Computed values

The (110) facet of cubic F6 Fr2 Lu1 Rb1 (Fm3̄m) (10.2 Å thick film) was studied in r2SCAN meta-GGA, where its electron affinity equals 1.42 eV.
Within MGGAC, the (100) facet of orthorhombic Ag2 S3 Sb1 (Imm2) (9.2 Å thick film) is found to have an electron affinity of 4.44 eV.
Within HISS, the (010) surface of CuCdAlTe3 (Cm) (8.7 Å film) is found to have an electron affinity of 3.41 eV.
Within r2SCAN+rVV10, the (100) facet of beta-RbCrCl₃ (18.0 Å thick film) (remark: not the ground state) is found to have an electron affinity of 2.89 eV.
Within MS1, the (100) surface of MgPbSe2 (C2/m) (16.2 Å film) is found to have an electron affinity of 3.21 eV.
Within TASK, the (100) facet of tetragonal Ag2 Mg1 Si1 Te4 (I4̄2m) (15.7 Å thick film) is found to have an electron affinity of 4.65 eV.
Within DFT (PBEsol), a sheet of BiSbTe2Se is found to have an electron affinity of 4.64 eV.
A sulfur atom occupying a fluorine lattice site in a sheet of F2 O2 U1 (site fraction 1/14) was studied in HSE06 hybrid DFT (remark: doubtful: the result may have an error that comes from the set-up or the analysis), where its electron affinity equals 7.27 eV.
Within DFT-LDA, the (010) facet of monoclinic Se1 Te2 Zn3 (Cc) (6.3 Å thick film) is found to have an electron affinity of 3.71 eV.
A sheet of TaWReS6 (Cm) (1 layer) was studied in rVV10, where its electron affinity equals 4.61 eV.
The (001) surface of YAlO3 (Pnma) (7.7 Å film) was studied in BEEF-vdW, where its electron affinity equals 3.22 eV.
Within DFT (PBEsol), the (100) facet of tetragonal Au1 Cl6 Cs2 Cu1 (I4/mmm) (7.1 Å thick film) is found to have an electron affinity of 4.98 eV.
The (110) surface of BaCaZnAs2 (Cmc21) (4.2 Å film) was studied in r2SCAN meta-GGA, where its electron affinity equals 1.76 eV.
The (10-10) surface of CsSnBi (P63mc) (4.0 Å film) was studied in PBEsol+D3(BJ), where its electron affinity equals 3.62 eV.
Within HSEsol, the (112̄0) facet of trigonal As1 Ca1 Mg2 Sb1 (P3m1) (6.7 Å thick film) is found to have an electron affinity of 3.42 eV.
Within rVV10, a two-dimensional crystal of monoclinic Bi3 Ga2 Sb1 Te9 (Cm) (1-layer slab) is found to have an electron affinity of 4.89 eV.
A two-dimensional crystal of rhombohedral Ge1 Sb1 Te3 (R3̄) (1-layer slab) was studied in HSE06+D3, where its electron affinity equals 4.01 eV.
Within DFT-LDA, the (100) surface of Ga2BAs2Sb (Imm2) (7.8 Å film) is found to have an electron affinity of 4.56 eV.
A (100)-oriented slab of O4 Sr1 Te1 (t ≈ 8 Å, outermost O atoms replaced with S) was studied in HISS, where its electron affinity equals 5.66 eV.
The (100) facet of monoclinic Br1 Ca1 I2 K1 (P2₁/m) (17.5 Å thick film) was studied in BLYP, where its electron affinity equals 2.22 eV.
A sheet of Ge2Bi2S5 (P-3m1) (2 layers) was studied in r2SCAN+rVV10, where its electron affinity equals 5.04 eV.
Within r2SCAN meta-GGA, the (010) facet of monoclinic Bi2 I1 In1 S4 (C2/m) (9.8 Å thick film) is found to have an electron affinity of 4.12 eV.
Within DFT-LDA, the (110) facet of tetragonal C1 Ge1 Si1 (I4₁md) (14.2 Å thick film) is found to have an electron affinity of 5.09 eV.
The (010) surface of RaS2 (C2/c) (7.2 Å film) was studied in DFT (PBEsol), where its electron affinity equals 1.97 eV.
Within r2SCAN+D3(BJ), a two-dimensional crystal of monoclinic As1 P1 (P2/m) (1-layer slab) is found to have an electron affinity of 3.95 eV.
Within BLYP, the (110) surface of Cs2KIrF6 (Fm-3m) (9.6 Å film) is found to have an electron affinity of 1.89 eV.
Within r2SCAN+D3(BJ), the (010) facet of monoclinic Bi1 O4 Y1 (C2/c) (5.5 Å thick film) is found to have an electron affinity of 5.51 eV.
Within DFT (PBEsol), the (100) facet of orthorhombic Ag1 Ga1 O2 (Pna2₁) (5.5 Å thick film) is found to have an electron affinity of 4.97 eV.
Within PBEsol+U, the (010) facet of orthorhombic As1 Co1 S1 (Pca2₁) (16.5 Å thick film) is found to have an electron affinity of 4.72 eV.
The (001) facet of monoclinic Ir1 O4 Sr1 (C2/c) (10.2 Å thick film) was studied in r2SCAN meta-GGA, where its electron affinity equals 5.27 eV.
The (001) facet of monoclinic Br6 K2 Ru1 (C2/m) (11.8 Å thick film) was studied in r2SCAN+D3(BJ), where its electron affinity equals 5.41 eV.
The (100) surface of InAl4PSb4 (I-4) (14.4 Å film) was studied in WC, where its electron affinity equals 4.32 eV.